DFT results

DFT (PBEsol) predicts that La5AcIn2 (P4/mmm, no. 123) has a net magnetic moment of 0.00 μB/atom.

r2SCAN meta-GGA predicts that LaPdGe3 (I4mm, no. 107) has a net magnetic moment of 0.00 μB/atom.

r2SCAN meta-GGA gives chair graphane (CH) a net magnetic moment of 0.00 μB/atom.

r2SCAN meta-GGA predicts that ScCuBe (P-6m2, no. 187) has a net magnetic moment of 0.00 μB/atom.

r2SCAN meta-GGA gives NaTc3O9 (P-3m1, no. 164) a net magnetic moment of 0.00 μB/atom.

r2SCAN meta-GGA gives LuAuIn (P-6m2) a net magnetic moment of 0.00 μB/atom.

DFT (PBEsol) gives Pt3PbP (P4mm, no. 99) a net magnetic moment of 0.00 μB/atom.

DFT (PBEsol) gives MgAl6Te2 (P-4m2, no. 115) a net magnetic moment of 0.00 μB/atom.